Formula & Space group & System & Method & Remark & Result \\
\hline
MnO2 & Fd-3m & Sb substituting for Mn, 1 in 8 & DFT-LDA & not the ground state & net magnetic moment of the simulation cell (spin only) 20 μ_B; maximum atom-resolved spin moment 2.871 μ_B \\
trigonal ZrP$_2$O$_6$F$_2$ & P$\bar{3}$, #147 & neutral F self-interstitial, 33 atoms/cell & r2SCAN meta-GGA & doubtful & net magnetic moment of the simulation cell (spin only) 0.953 μ_B \\
ScGaN2 & R-3m & neutral Ga vacancy, 28-atom cell & BEEF-vdW & - & net magnetic moment of the simulation cell (spin only) 1.092 μ_B; maximum atom-resolved spin moment 0.104 μ_B \\
B1 magnesia & - & vanadium substituting for Mg, site fraction 1/27 & PBEsol+U & - & net magnetic moment of the simulation cell (spin only) 3 μ_B; maximum atom-resolved spin moment 2.440 μ_B \\
trigonal TiSi$_7$C$_8$ & P3m1, #156 & N substituting for C (site 4 of 8), 12.5% N doping & DFT-LDA & doubtful & net magnetic moment of the simulation cell (spin only) 0.111 μ_B; maximum atom-resolved spin moment 0.068 μ_B \\
HgCoC4N4S4 & I-4 & B substituting for C, 12.5% B & GGA-PBEsol & - & net magnetic moment of the simulation cell (spin only) 7 μ_B; maximum atom-resolved spin moment 2.441 μ_B \\
cubic Ba$_2$OsInO$_6$ & Fm$\bar{3}$m, #225 & La substituting for Ba, site fraction 1/8 & r2SCAN+rVV10 & not the ground state & net magnetic moment of the simulation cell (spin only) 11 μ_B; maximum atom-resolved spin moment 1.502 μ_B \\
brownmillerite-type C2A & - & Na substituting for Ca, site fraction 1/8 & DD-r2SCANH & doubtful & net magnetic moment of the simulation cell (spin only) 0.500 μ_B; maximum atom-resolved spin moment 0.076 μ_B \\
cubic LaYRu$_4$ & F$\bar{4}$3m, #216 & Mn substituting for Ru, site fraction 1/16 & HSE06 hybrid DFT & doubtful & net magnetic moment of the simulation cell (spin only) 6.047 μ_B \\
tetragonal iron trigallide (FeGa$_3$) & P4$_2$/mnm, #136 & Pb substituting for Ga (2-fold site), 4.17% Pb doping & SOGGA & doubtful: the moment doesn't fit the electron count, so bands are partly filled on this k-mesh & net magnetic moment of the simulation cell (spin only) 0.832 μ_B; maximum atom-resolved spin moment 0.146 μ_B \\
Ba2FeTaO6 & P4/mmm & S substituting for O (next to 2 Ta), 1 in 24 & r2SCAN meta-GGA & not the ground state; doubtful & net magnetic moment of the simulation cell (spin only) 18.89 μ_B \\
MgSc6SnN8 & P-42m & C substituting for N (next to 1 Mg and 3 Sc), 1 in 16 & r2SCAN+D3(BJ)-ATM & - & net magnetic moment of the simulation cell (spin only) 1 μ_B; maximum atom-resolved spin moment 0.555 μ_B \\